Simulation summary

compound; space group; functional; D(E) averaged from about 0.2 eV below to about 0.2 eV above EF [states/eV per atom]; spin polarisation near the Fermi level [%]; highest spin moment of any atom [Bohr magnetons]
Co2Ta; No. 227; HSE06; 0.833; 11.37; 1.516